Compound, System, Functional, Result
gaseous ZrCl(OH)3, -, PBE0-D3(BJ), distance from the central Zr to the ligand Cl atom 2.382 Å; distance from the central Zr to the ligand O atom 1.912 Å; IAO charge on the central Zr 1.61 e; atoms-in-molecules (AIM) charge of the central Zr atom 2.63 e
gaseous ZrCl3I, -, PBE0-D3(BJ), distance from the central Zr to the ligand Cl atom 2.313 Å; distance from the central Zr to the ligand I atom 2.686 Å; IAO charge on the central Zr 1.16 e; atoms-in-molecules (AIM) charge of the central Zr atom 2.28 e
exchange reaction ZrCl₄(g) + SiH(CH₃)₃(g) → ZrHCl₃(g) + SiCl(CH₃)₃(g), -, ωB97X-D3(BJ), distance between the Zr and Cl atoms of the reacting bond in the first reactant 2.31 Å; Mayer bond index for the Zr-Cl bond that reacts in the first reactant 1.12; net charge on the Zr atom in reactant 1 by Hirshfeld partitioning 0.63 e; second reactant's reacting Si–H bond length 1.49 Å; MBO(Si–H) for the reacting bond in the second reactant 0.94; charge on the silicon centre in the second reactant by Hirshfeld partitioning 0.36 e
gaseous ZrCl(OH)2, name: chlorodihydroxozirconium, ωB97X-D3(BJ), Zr–Cl distance 2.375 Å; Zr–O interatomic distance (central atom to ligand) 1.919 Å; bond angle ∠(Cl–Zr–O) 120 degrees; O-Zr-O bond angle 120 degrees